Sc/Ta-substituted SrZrO3 in the perovskite structure (1 Zr-site Sc and 1 Zr-site Ta per 8 f.u.), lowest-energy configuration found, zero stress, space group P-1, pseudocubic axes with a ≤ b ≤ c; DFT (LDA) (remark: the same calculation in PBEsol on the r2SCAN+rVV10 structure missed its lab check); optical dielectric constant ε_opt (E ∥ a): 4.67; optical dielectric constant along the b axis: 4.70; optical dielectric constant along the c axis: 4.71
rutile-structured TiO2 with Sb-for-Ti substitutions and Ti vacancies (4 and 1, respectively, per 12 f.u.), lowest arrangement found, stress-free, space group Pmm2, the ideal rutile cell's axes a ≤ b; DFT (LDA) (remark: the same calculation in PBEsol on the r2SCAN+rVV10 structure missed its lab check; the rutile cell can't hold a distortion that may lower it); optical dielectric constant ε_opt (E ∥ a): 5.67; optical dielectric constant along the b axis: 5.67; optical dielectric constant along the c axis: 6.42
CaTiO3 in the perovskite structure with 2 Nd and 2 Al substituting for Ca and Ti, respectively, per 8 f.u., one quasirandom cell at its zero-stress lattice parameters, Pm space group, pseudocubic axes ordered a ≤ b ≤ c; DFT (LDA) (remark: the same calculation in PBEsol on the r2SCAN+rVV10 structure missed its lab check); optical dielectric constant ε_opt (E ∥ a): 5.72; optical dielectric constant along the b axis: 5.62; optical dielectric constant along the c axis: 5.69
Ruddlesden-Popper phase Sr4Ti3O10 with 2 Hf substituted for Ti in a cell of 2 formula units, most stable ordering found, fully relaxed to zero stress, space group P21/c, a ≤ b in the undistorted Ruddlesden-Popper cell; DFT (PBEsol) (remark: the same calculation in PBEsol on the r2SCAN+rVV10 structure missed its lab check; the Ruddlesden-Popper cell can't hold tilts that may lower it); optical dielectric constant ε_opt (E ∥ a): 5.09; optical dielectric constant along the b axis: 5.09; optical dielectric constant along the c axis: 5.02
In/Ta-substituted BaTiO3 in the perovskite structure (1 Ti-site In and 1 Ti-site Ta per 8 f.u.), minimum-energy configuration among those sampled, fully optimized, Cm symmetry, a ≤ b ≤ c in pseudocubic notation; DFT (LDA) (remark: the same calculation in PBEsol on the r2SCAN+rVV10 structure missed its lab check); optical dielectric constant ε_opt (E ∥ a): 5.74; optical dielectric constant along the b axis: 5.74; optical dielectric constant along the c axis: 5.53
BaTiO3 in the perovskite structure with 1 La and 1 Sc substituting for Ba and Ti, respectively, per 8 f.u., one special quasirandom structure relaxed to zero stress, space group R3m, pseudocubic a ≤ b ≤ c; DFT (PBEsol) (remark: the same calculation in PBEsol on the r2SCAN+rVV10 structure missed its lab check); optical dielectric constant ε_opt (E ∥ a): 5.86; optical dielectric constant along the b axis: 5.86; optical dielectric constant along the c axis: 5.86